Computed values

With r2SCAN meta-GGA, we obtain for In2MnZnF6 (Fm-3m) a lattice parameter along the a axis of 8.346 Å. Calculations on rhodium incorporated on the copper sublattice in chalcopyrite GaCuS2 (1 in every 8 substituted) with r2SCAN meta-GGA yield a lattice parameter along the a axis of 5.350 Å, a c-axis lattice parameter of 10.47 Å, an average distance from the impurity site to the 4 nearest atoms of 2.350 Å and a change in cell volume per atom of 0.795 %. With r2SCAN meta-GGA, we obtain for chromium incorporated on the molybdenum sublattice in Mo2BaK2O8 (R-3m) (1 in every 4 substituted) a lattice parameter along the a axis of 5.933 Å, a c-axis lattice parameter of 21.42 Å, an average distance from the impurity site to the 4 nearest atoms of 1.660 Å and a change in cell volume per atom of -2.201 %. With r2SCAN meta-GGA, we obtain for AlGaPtSc (Cmc21) a lattice parameter along the a axis of 4.185 Å, a cell length b of 9.759 Å and a c-axis lattice parameter of 6.674 Å. With r2SCAN meta-GGA, we obtain for chlorine incorporated on the oxygen sublattice (5-fold site) in SnZnCdO4 (Pmma) (6.25% Cl substitution) a lattice parameter along the a axis of 6.375 Å, a cell length b of 3.303 Å, a c-axis lattice parameter of 8.909 Å and a change in cell volume per atom of 3.686 %. Calculations on Sc substituting for Zr (site 2 of 2) in Zr4Ti2NbN7 (R-3m) (25% Sc) with r2SCAN meta-GGA yield a lattice parameter along the a axis of 3.147 Å, a c-axis lattice parameter of 53.97 Å, an average distance from the impurity site to the 6 nearest atoms of 2.239 Å and a change in cell volume per atom of -1.044 %. Calculations on Ti4AlSiN2 (P-6m2) with r2SCAN meta-GGA yield a lattice parameter along the a axis of 2.976 Å and a c-axis lattice parameter of 13.20 Å. With r2SCAN meta-GGA, we obtain for wurtzite ZnO (P63mc) a lattice parameter along the a axis of 3.243 Å and a c-axis lattice parameter of 5.220 Å. Experiment gives it a = 3.25, c = 5.19 Å (zincite).